CeFeGe3 (I4mm) / PET-OMat-S (machine-learned potential) / volume 18.3 Å³ per atom
Mg2Rh (C2/m) / DFT (PBEsol) / volume 16.8 Å³ per atom
PtTa2S4Se2 (C2/m) / BEEF-vdW / volume 22.3 Å³ per atom
ordered Hg0.25Zn0.75Te (R3m) / r2SCAN+rVV10 / volume 29.7 Å³ per atom